Within LDA, MgAgBi (110) in F-43m, cubic (21.1 Å thin film) (remark: doubtful: it includes the strain energy of another functional's geometry) is found to have a surface energy of 0.69 J/m^2.

Within GGA-PBEsol, As substituting for Ge (site 1 of 3) in SnGe7 in R3 (1 in 28) is found to have a D(E) averaged from about 0.4 eV below to about 0.4 eV above EF of 0.282 states/eV per atom.

The (100) surface of GdCuOSe in P4/nmm (7.8 Å film) was studied in r²SCAN, where its magnetic moment equals 1.75 μB/atom.

RbLiSnCl6 in P312 was studied in r2SCAN+D3(BJ) (remark: doubtful), where its hole effective mass mh* harmonically averaged over directions equals 6.253 m_0.

GeSi5 (100) in Pmn21, orthorhombic (hydrogen-terminated film, 7.7 Å thick) was studied in HSEsol, where its electron affinity equals 3.25 eV.

Within r2SCAN-L, a neutral Si vacancy (V_{Si}) (site 1 of 3) in La2Pd3AlSi4 in P-4m2, tetragonal (40-atom cell, μi = μi(pure element)) (remark: doubtful: it includes the strain energy of another functional's geometry) is found to have a defect formation energy of 0.88 eV.

A Li substitutional on Pd (Li_{Pd}) in BaPdGa6 in P4/mmm, tetragonal (1 of 4 replaced) was studied in GGA-PBEsol, where its energy of substitution equals 1.42 eV.

Within r2SCAN+SOC, SrCa3Rh in P-1, triclinic is found to have a D(E) averaged from about 0.4 eV below to about 0.4 eV above EF of 0.657 states/eV per atom.

Ta2Mo2SSe6I in Pm, monoclinic (dopants close together) was studied in MS0 (remark: doubtful: the average over energy may be far from the value at the Fermi level itself, and can even change the other way), where its D(E) averaged from about 0.4 eV below to about 0.4 eV above EF equals 0.358 states/eV per atom.

Within HSE, Cu substituting for Cd in Cd2GeAs4 in Pnma (1 in 8) is found to have a calculated max. energy gap near EF of 0.469 eV and a calculated energy gap between occupied and unoccupied states of 0.000 eV.

BaLaAu4 in P6/mmm, hexagonal was studied in GGA-PBEsol, where its elastic constant C33 equals 63.41 GPa, its elastic constant C44 equals 15.25 GPa, its Poisson's ratio (Voigt–Reuss–Hill average) equals 0.387, its vL (polycrystal) equals 2.698 km/s, its shear sound speed (polycrystalline) equals 1.157 km/s and its Debye temperature ΘD from the average sound velocity equals 132.3 K.

A neutral O vacancy (site 5 of 5) in Sr3CaFe4O12 in Amm2 (40-atom cell, from the pure elements) was studied in r2SCAN+rVV10 (remark: doubtful: it includes the strain energy of another functional's geometry), where its defect formation energy equals 1.93 eV.

Within r²SCAN, Ti4MoCo3 in P4/mmm, tetragonal is found to have an E_form of -0.24 eV/atom.

BeSeO in P213, cubic was studied in MACE-MPA-0 (machine-learned potential) (remark: doubtful: the cell and its end members may not have kept one structure), where its ΔH_mix relative to BeO2 (Pa-3) and BeSe2 (Pa-3) equals 69.14 meV/atom.

Within LDA (VWN), In2Ga2SSe3 in Pm, monoclinic is found to have a calculated energy band gap of 0.50 eV.

BaAg4Zn4 in I4/m, tetragonal was studied in GGA-PBEsol, where its compression modulus equals 70 GPa.

NpO2F2 in R-3m was studied in rev-vdW-DF2+SOC, where its maximum local spin moment equals 0.841 μB and its maximum absolute site-resolved orbital moment m_orb equals 2.244 μB.

The (010) surface of CoNiAs in Pnma (3.5 Å film) was studied in v2-sregTM, where its E_vac − EF equals 4.50 eV.

Within rMGGAC, a neutral La interstitial in La2PdSi3 in P6/mmm (24-atom cell) is found to have a D(E) averaged from about 0.4 eV below to about 0.4 eV above EF of 0.374 states/eV per atom.

Within mBEEF, HfBC in P-6m2 (remark: doubtful: it includes the strain energy of another functional's geometry) is found to have a ΔH_mix relative to HfB2 (P6/mmm) and HfC2 (P6/mmm) of 130.1 meV/atom.

An Ir substitutional on Co (Ir_{Co}) in Sr2CoTaO6 in Fm-3m, cubic (1 of 4 replaced) was studied in PBEsol+DMFT, where its largest long-lived d-shell local moment in the paramagnetic state equals 2.728 μB and its largest instantaneous d-electron local moment equals 2.776 μB.

A Bi substitutional on Co (Bi_{Co}) in Heusler FeCo2Ge (1 of 16 replaced) was studied in r2SCAN+rVV10 (remark: doubtful: it includes the strain energy of another functional's geometry), where its energy of substitution equals 6.27 eV.

Within PBEsol+DMFT, a film, in (001) orientation, of MgRuO4 (film thickness ca. 8 Å, Miller indices {101} in the underlying tetragonal lattice, Se substitution at the outermost O positions) is found to have a largest long-lived d-shell local moment in the paramagnetic state of 1.444 μB and a largest instantaneous d-electron local moment of 2.099 μB.

SrSc2FeO6 in R-3, rhombohedral was studied in r2SCAN+rVV10, where its D(E) averaged from about 0.4 eV below to about 0.4 eV above EF equals 0.276 states/eV per atom, its degree of spin polarisation around EF equals 99.63 % and its maximum local spin moment equals 3.411 μB.